Calculated properties

Within HSE06 on r2SCAN+rVV10 geometries, Ca/Si co-substituted wurtzite GaN with cation-site fractions of 16.7% Ca and 16.7% Si ((0001) epitaxial film, 0% biaxial strain, alloy modeled by one Ga₃₂Ca₈Si₈N₄₈ SQS) (remark: this method missed its lab check) is found to have a theoretical energy band gap (counting any defect levels) of 2.65 eV.

Within rev-vdW-DF2 with spin-orbit coupling, antiparallel (AP) GaSe-type AlSe on ZrS₂, stacked AbC AccA from bottom to top (anion positions in capital letters, lowest plane first, strained to remove the lattice mismatch) (remark: not checked against measurements) is found to have a theoretical energy band gap of 0.67 eV.

Within HSE, polar orthorhombic (Pca21) HfO2 with Sr on 6.25% of the cation sites and Nb on 12.5% of the cation sites (stress-free, one quasi-random Hf26Nb4Sr2O64 cell) (remark: not checked against measurements) is found to have a theoretical energy band gap (counting any defect levels) of 4.69 eV.

Within HSE06 on r2SCAN+rVV10 geometries, B1-phase AlN with Li occupying 12.5% and Si occupying 25% of cation sites (no applied stress, one SQS realization with cell contents Al₃₀Si₁₂Li₆N₄₈) (remark: this method missed its lab check) is found to have a theoretical energy band gap (counting any defect levels) of 4.39 eV.